When K(NH3)2I (space group C2/c, #15) is calculated with r²SCAN+rVV10 shifted to the HSE06 gap, the n_∞ is 1.66, the ε_inf is 2.77, the n(589 nm) is 1.70, the zero-frequency electronic birefringence Δn(0) is 0.048, the birefringence Δn at 589 nm is 0.054 and the V_d is 31. When NASICON-type KHf2(PO4)3 is calculated with DFT-r2SCAN, the ⟨q_Bader⟩(K) is 0.90 e, the ⟨q_Bader⟩(Hf) is 2.86 e, the ⟨q_Bader⟩(P) is 3.92 e and the ⟨q_Bader⟩(O) is -1.53 e. We ran r²SCAN+rVV10 on RbBeI3 (space group C2/m, #12) and found that its conduction-band effective mass is 0.75 mₑ. We ran DFT-r2SCAN on Ag3CrTi3S8 (space group R-3m, #166) and found that its ⟨q_Bader⟩(Ag) is 0.54 e, its ⟨q_Bader⟩(Cr) is 1.40 e, its ⟨q_Bader⟩(Ti) is 1.78 e and its ⟨q_Bader⟩(S) is -1.05 e. We ran DFT-r2SCAN on TiCoBeGa (space group F-43m, #216) and found that its volume per atom is 12 Å^3/atom. When K3Sn2Br7 (space group I4/mmm) is calculated with r²SCAN+rVV10, the average Bader volume of K is 26.3 Å3, the average Bader volume of Sn is 21.6 Å3 and the average Bader volume of Br is 45.0 Å3. When Ni9Ge2As (space group P4/mmm, #123) is calculated with DFT-r2SCAN, the hyperbolic bandwidth is 0.00 eV and the average interband ε₂ between 800 and 2500 nm is 49. When Ho2HgO4 (space group C2/m, #12) is calculated with DFT-r2SCAN, the ⟨q_Bader⟩(Ho) is 2.19 e, the ⟨q_Bader⟩(Hg) is 0.86 e and the ⟨q_Bader⟩(O) is -1.31 e. We ran DFT-r2SCAN on Y2ScPt2 (space group P4/mbm, #127) and found that its unscreened Drude plasma frequency ħω_p is 2.56 eV, its smallest principal Drude plasma energy ħω_p is 2.33 eV, its energy of the lowest plasmon mode is 12.90 eV, its −ε_1/ε_2 at 633 nm is 0.29, its solar absorptivity of the opaque material is 41 % and its T_vis of a 10 nm film is 30 %. We ran DFT-r2SCAN on Rh5Al2Si (space group Pbam) and found that its average Bader volume of Rh is 17.4 Å3, its average Bader volume of Al is 5.0 Å3 and its average Bader volume of Si is 9.2 Å3. We ran r²SCAN shifted to the HSE06 gap + spin-orbit coupling on KHgTlTe (space group F-43m, #216) and found that its coefficient of direct absorption for 589 nm light is 31 per μm and its theoretical maximum power conversion efficiency of a 0.5 μm thick solar cell from direct absorption is 32.2 %. In experiments on As4Se4 (monoclinic, P21/c), the formation enthalpy is -154 kJ/mol (298.15 K). We ran r²SCAN+rVV10 on arsenic monoselenide (space group P-3m1, #164) and found that its formation energy is -0.1 eV/atom. We ran DFT-r2SCAN on ScCo2SiB (space group I4mm, #107) and found that its plasma energy is 4.99 eV, its rms electron group velocity at E_F is 5.57 ×10⁵ m/s, its product of resistivity and mean free path is 11.2 ×10⁻¹⁶ Ω m², its plasma frequency along the direction where it is lowest is 4.30 eV, its max. plasma freq. is 6.15 eV and its resistivity–mean free path product along the best axis is 7.77 ×10⁻¹⁶ Ω m². We ran DFT-r2SCAN on MgPdAu2 (space group P4/mmm, #123) and found that its interband ε_2 at 3 eV is 11 and its interband ε_2 at 5 eV is 4.9. When Zr3TiN4 (space group Pm-3m, #221) is calculated with DFT-r2SCAN, the magnetic moment is 0.0 μB/atom. We ran DFT-r2SCAN on SrRhPdAl5 (space group Imm2) and found that its DOS at the Fermi level is 0.40 per eV per atom. When CaFe3Ti4O12 (space group Im-3, #204) is calculated with r²SCAN+U, the band gap pressure coefficient is -1.8 meV/GPa, the theoretical dE_g/d ln V is 0.38 eV, the theoretical a_V (lowest direct gap) is 0.25 eV, the volume scaling exponent of the magnetic moment is 0.00 and the bulk modulus (K) is 217 GPa. When V2CrCo3 (space group Cmmm, #65) is calculated with DFT-r2SCAN, the V 3d partial density of states at the Fermi level per eV per V atom is 1.56, the Cr 3d partial density of states at the Fermi level per eV per Cr atom is 0.77 and the Co 3d partial density of states at the Fermi level per eV per Co atom is 0.34. When Pd3Pt2Sn2 (space group C2/m, #12) is calculated with DFT-r2SCAN, the L* (CIELAB colour) is 79, the CIELAB a* is 0.00, the yellowness (b*) is 6 and the C* is 6. When C5H18N2O21Se6V3 (space group P1, #1) is calculated with r²SCAN+U+rVV10, the C11 is 55.7 GPa, the C12 is 16.8 GPa, the C13 is 20.1 GPa, the C22 is 64.8 GPa, the C23 is 22.7 GPa and the C33 is 54.1 GPa. When Mg3MnTa2N6 (space group C2/m, #12) is calculated with DFT-r2SCAN, the largest on-site spin moment (sphere-integrated) is 3.96 μ_B. We ran r²SCAN+U+rVV10 on MoBrCl3 (space group P-1, #2) and found that its theoretical energy band gap is 0.8 eV. We ran DFT-HSE06 on PbHgF6 (space group R-3, #148) and found that its theoretical smallest direct band-gap energy E_g,dir is 3.08 eV, its theoretical electronic band gap E_g with SOC included is 2.97 eV and its theoretical minimum direct band gap with spin-orbit coupling is 2.97 eV. We ran DFT-HSE06 on K2Ce2PuSe6 (space group C2/m, #12) and found that its theoretical smallest direct band-gap energy E_g,dir is 1.26 eV. We ran DFT-r2SCAN on potassium tetracyanopalladate (space group P21/c, #14) and found that its conduction-band effective mass is 2.30 mₑ. We ran DFT-r2SCAN on Ba2WO5 (space group Pnma, #62) and found that its C11 is 136 GPa, its C12 is 44.9 GPa, its C13 is 59.3 GPa, its C22 is 183 GPa, its C23 is 64.4 GPa and its C33 is 163 GPa. We ran DFT-r2SCAN on YSc2SiC (space group P4/mmm, #123) and found that its ⟨q_Bader⟩(Y) is 1.62 e, its ⟨q_Bader⟩(Sc) is 1.53 e, its ⟨q_Bader⟩(Si) is -2.30 e and its ⟨q_Bader⟩(C) is -2.37 e. When NbV3O8 (space group Cm, #8) is calculated with r²SCAN+U, the bulk modulus K is 166 GPa. When CaC6 (space group P63/mmc, #194) is calculated with DFT-r2SCAN, the volume-normalized absorption cross section of a small nanosphere in water (400–700 nm) is 65 μm²/μm³ and the volume-normalized absorption cross section of a small nanosphere in water (700–1350 nm) is 8.8 μm²/μm³. When barium aluminum oxide (space group P6322, #182) is calculated with DFT-r2SCAN, the number of 5p electrons per barium atom in filled states is 5.9, the mean energy of the filled barium 5p states measured from the valence band edge is -10.48 eV, the number of 3p electrons per aluminum atom in filled states is 0.7, the mean energy of the filled aluminum 3p states measured from the valence band edge is -2.86 eV, the number of 2p electrons per oxygen atom in filled states is 5.3 and the mean energy of the filled oxygen 2p states measured from the valence band edge is -1.82 eV. When Sc2Pt3Al (space group R-3m, #166) is calculated with DFT-r2SCAN, the number of 3d electrons per scandium atom in filled states is 1.8, the band center ε_3d − E_F of occupied Sc states is -2.54 eV, the number of 5d electrons per platinum atom in filled states is 9.0, the band center ε_5d − E_F of occupied Pt states is -4.12 eV, the number of 3p electrons per aluminum atom in filled states is 2.4 and the band center ε_3p − E_F of occupied Al states is -4.01 eV. When Hf3SnO8 (space group P2, #3) is calculated with DFT-HSE06, the theoretical smallest direct band-gap energy E_g,dir is 5.63 eV, the theoretical electronic band gap E_g with SOC included is 5.51 eV and the theoretical minimum direct band gap with spin-orbit coupling is 5.63 eV.